Calculations on the gas-phase reaction Al(CH3CH(CH2)CH3)I2 → Al(CH3CH(CH2)CH3)I + I with ωB97M-V//PBE0-D3(BJ) (remark: not checked against measurements) yield a 298 K enthalpy of reaction of 337.4 kJ mol⁻¹.

With rev-vdW-DF2, we obtain for the reaction Rh(hfac)(CO)2* → Rh(CF3C(O)CC(CF3)O)(CO)2* + H* on Rh(111) (hfac: hexafluoroacetylacetonate) (remark: this method missed its lab check) a reaction barrier measured from the adsorbed reactant of 1.36 eV and a transition-state energy referenced to the vapour-phase reactant of -2.02 eV.

Calculations on the gas-phase dissociation AsCl2(NHMe)⁻ → AsCl(NHMe) + Cl⁻ with ωB97M-V//ωB97X-D3(BJ) (remark: not checked against measurements) yield a dissociation energy D_0 of 1.17 eV.

With HSE06-D3(BJ)//r²SCAN+rVV10, we obtain for the etch step (*O)SiF3 + CH3F(g) → *OCH3 + SiF4(g) (CH3F breaking the last Si-O back bond; once the site has reacted with 2 HF) on a-SiO2 (4.1 OH/nm²) (initial coordination shell of the reacting Si: 3 F at 1.56, 1.57 and 1.57 Å plus 1 O at 1.60 Å, scissile bond 1.60 Å, supercell area 1.45 nm²) (remark: not checked against measurements; one patch of a glass that a learned potential made; one site of one small amorphous model; the surface is metastable, as it has a lower form) an adsorption energy E_ads before reaction (negative = exothermic) of -0.33 eV, an E_rxn (non-interacting products minus non-interacting reactants) of 0.14 eV, a ΔEr for the most favorable site identified (isolated reactants → isolated products) of -0.07 eV and an energy of the adsorbed products relative to the separated reactants of -0.16 eV.

With B2GP-PLYP-D3(BJ)//ωB97X-D3(BJ), we obtain for the gas-phase dissociative ionization e⁻ + Al(iPr)Cl2 → AlCl2⁺ + iPr + 2 e⁻ (remark: not checked against measurements) a reaction threshold energy from thermochemistry at 0 K of 10.88 eV.

Calculations on rutile TiO2 with 2 Ti replaced by Al and 1 oxygen vacancy in a supercell of 16 formula units (lowest arrangement found, (101) film at 0% biaxial strain, space group Fmm2, the ideal rutile cell's axes, single domain at 0 K and fixed strain) with r²SCAN+rVV10 with PBEsol's Born charges and ε∞ (remark: this method missed its lab check; functionals give different space groups; for one orientation of the dopants; the cell is polar, so this may be a frozen ferroelectric's response; r2SCAN+rVV10 missed a lab check of how strain shifts anatase's soft mode; undoped rutile TiO2 comes out much too soft) yield a P_ind normal to the film (E = 1 MV/cm, softer sense) of 17.00 μC/cm² and an out-of-plane energy storage density at 1 MV/cm (softer polarity) of 6.03 J/cm³.

With HSE06, we obtain for B on Bi's site in rhombohedral Bi2Te3 (space group R-3m) (with the pure elements as reservoirs) (remark: not checked against measurements) a defect formation energy E^f for a mid-gap Fermi level of 2.27 eV, a preferred defect charge q with the electron chemical potential at mid-gap of 0.00 e and a formation energy at the VBM for charge state 0 of 2.27 eV.

Calculations on restructured a-Al2O3 with OH groups after adsorption of 1.8 HF molecules per nm² (1.11 nm² surface cell) with RPBE//r²SCAN+rVV10 (remark: a rebuilt layer, which a real surface needn't reach; one patch of a glass that a learned potential made) yield a vacuum level shift relative to the unmodified surface, referenced to the electrostatic potential deep in the slab of -0.02 eV.

Calculations on the reaction [C4H9S]* + Ru(cymene)(chd) → [C4H9S]Ru(cymene)* + chd (Ru(cymene)(chd) = (1,3-cyclohexadiene)(p-cymene)ruthenium) at a full inhibitor layer of butanethiol (bound by BuSH → C4H9S* + ½ H2; 5.7 per nm²), less one molecule per cell, on bare ruthenium(0001) (10 Pa gas pressure, 1.57 nm² cell) with transition-state theory on optB88-vdW//r²SCAN+rVV10 (remark: not checked against measurements; from a constrained structure, not a true saddle; its electronic state is in doubt; the final products' energy is unknown; with estimated vibrations) yield a log10(net TOF / s⁻¹) at 150 °C, without competing reactions of -47.6, a log10(net TOF / s⁻¹) at 250 °C, without competing reactions of -39.1 and a log10(net TOF / s⁻¹) at 350 °C, without competing reactions of -33.2.

With HSE06, we obtain for interstitial H near the interface of amorphous HfO2 on amorphous Al2O3 (4.6 Å into the amorphous Al2O3 from interface 2, bonded to 1 O at charge +1, bonded to 2 Al at charge -1) (remark: one site in one model; a metastable level; this method missed its lab check) a Fermi level above the amorphous Al2O3 VBM at which charge states 0 and -1 have equal formation energy of 2.14 eV and a conduction band minimum of amorphous Al2O3 minus the (0/-1) charge transition level of 3.30 eV.

With r²SCAN-D4//ωB97X-D3(BJ), we obtain for the gas-phase dissociative ionization e⁻ + SnH2(NH2)2 → SnH(NH2)2⁺ + H + 2 e⁻ (remark: not checked against measurements) a reaction threshold energy from thermochemistry at 0 K of 9.62 eV.

With rev-vdW-DF2, we obtain for the band of the Si-H stretch of SiH bonded to two Ge and Si (one mode per cell) at the reacting site after the step Si-H* + Hf(NMe2)4 → Si-Hf(NMe2)3* + HNMe2 on Si0.5Ge0.5(100)-(2×1) at 1 ML H coverage (one H on each dimer atom) (cell area 1.2 nm²) (remark: one random arrangement of the alloy; the product may have lower forms) a d_avg of the bonds involved in the stretching mode of 1.509 Å.

With r²SCAN+rVV10, we obtain for Pca2₁ Hf0.5Zr0.5O2 with 6.25% Zn on cation sites, compensated by vacancies on 3.12% of O sites (stress-free boundary conditions, one quasirandom Hf15Zr15Zn2O62 simulation cell, whole-cell polarization switching that swaps polar and spacer layers) (remark: this method missed its lab check; real films switch at far lower fields) a forward-switching intrinsic Ec, from the steepest gradient of the energy–polarization path of 9.5 MV/cm and a homogeneous-switching coercive field from the path's steepest slope, backward of 4.4 MV/cm.

With rev-vdW-DF2, we obtain for the band of the rock of SiH2 bonded to two Si (mixed with the wag of H bonded to two Si; motion of the slab's own bonds; one mode per cell) at the reacting site after the step Si2H6(g) → Si2H5* + H* (at the two atoms of one dimer (bare Si and bare Si)) on bare Si(001)-2×1 (cell area 2.4 nm²) (remark: the product may have lower forms) a harmonic vibrational wavenumber ν̃ of 474 1/cm.

With r²SCAN+rVV10, we obtain for SiMe2Cl2 adsorbed on fluorinated monoclinic HfO2(-111), with 18.3 F per nm² (adsorbed without dissociation, 0.76/nm²) (remark: the surface is metastable, as it has a lower form) a total Bader charge summed over the adsorbate atoms, net of nuclear charge of 0.06 e and an adsorption-induced vacuum level shift of -0.20 eV.

Calculations on Ge-doped polar orthorhombic (Pca2_1) Hf0.5Zr0.5O2 with Ge on 3.12% of the cation sites and uncompensated vacancies on 1.56% of the O sites (σ = 0, Zr16Hf15GeO63 SQS (one configuration), homogeneous P reversal through P4_2/nmc) with r²SCAN (remark: not checked against measurements) yield a ferroelectric switching barrier of 46.2 meV per formula unit, an energy difference between the reversed and initial states at fixed dopant positions of 27.9 meV per formula unit and a half the switched polarization along c of 46.1 μC/cm².

Calculations on a Si atom (bonded to 3 H and N; Si-N 1.75 Å) of intact adsorbed trisilylamine on Mo(110) with half a monolayer of O adsorbed at three-fold hollows in a (2×1) pattern (adsorbate coverage of 0.89 per nm²) with RPBE ΔSCF on r²SCAN+rVV10 geometries (remark: its lab check passed, but had no case like this; at best metastable, as a reacted form is lower) yield an EB(Si 2p3/2) (EF = 0, calibrated to one experimental line) of 101.29 eV.

With LAK on r²SCAN geometries, we obtain for an O atom (bonded to 3 Ga; 1.56 Å from the defect) at an O vacancy holding two H (charge +2; as one H on metal and a hydroxyl; the missing O was bonded to 4 Ga; nearest metals Ga at 1.8 Å, Ga at 2.1 Å, Ga at 2.2 Å, Ga at 2.4 Å and Ga at 3.3 Å) in amorphous form of Ga2O3 (remark: such values missed their lab check; a learned potential made the glass) a ¹⁷O quadrupolar coupling constant C_Q of 4.20 MHz.

With harmonic transition-state theory on rev-vdW-DF2, we obtain for Al(CH3CH(CH2)CH3)I* decomposition to Al(CH3CH(CH2)CH3)* + I* on the aluminum-terminated (110) surface of Al3Ta (remark: this method missed its lab check on barriers; no saddle was found on the path) a log10 of the rate constant of the forward reaction in s⁻¹ at 200 °C of 9.8, a log10 of the rate constant of the forward reaction in s⁻¹ at 300 °C of 10.5, a log10 of the rate constant of the forward reaction in s⁻¹ at 400 °C of 11.0 and a log10 of the site-normalized backward rate constant in s⁻¹ at unit coverages, 300 °C of 13.1.

Calculations on P42/nmc Hf0.25Zr0.75O2 containing 3.12% uncompensated V_O per O site (σ = 0, single SQS configuration, Zr24Hf8O62) with LDA (remark: not checked against measurements) yield a shortest edge length of the pseudo-cubic unit cell of 5.020 Å, a median of the three pseudocubic lattice parameters of 5.020 Å and a longest pseudocubic lattice parameter of 5.101 Å.

Calculations on the gas-phase reaction Ta(NEt2)5 → TaH(NEt2)4 + EtN=CHMe with ωB97M-V//PBE0-D3(BJ) (remark: not checked against measurements) yield a ΔH^‡(298 K), single step of 156.3 kJ mol⁻¹, a GTS − G_reactants at 298 K and 1 bar, single step of 155 kJ mol⁻¹, a GTS − G_reactants at 500 K and 1 bar, single step of 155 kJ mol⁻¹ and a GTS − G_reactants at 700 K and 1 bar, single step of 156 kJ mol⁻¹.

Calculations on the MoCl4···SiCl(NH2)3 product complex formed from MoCl5 and Si(NH2)3 in the gas phase (triplet; second reactant: a molecular model of a K centre, which is a threefold Si with an unpaired electron; surface modeled: silicon nitride) with r²SCAN-D4//ωB97X-D3(BJ) (ωB97X-V for some structures) (remark: not checked against measurements) yield an enthalpy change from the free reactants at 298 K of -398.4 kJ mol⁻¹.

With r²SCAN+rVV10, we obtain for Sb on S's site in free-standing monolayer 2H-WS2 a favored charge state with the Fermi energy at the gap centre of -1 e.

With PBE0-D3(BJ), we obtain for the gas-phase reaction GaCl2(NEtMe) → GaCl2(NHMe) + C2H4 an imaginary frequency of the transition state (absolute value) of 877 1/cm, a dTS(C-H), breaking bond of 1.769 Å, a dTS(N-C), breaking bond of 1.546 Å and a dTS(N-H), forming bond of 1.127 Å.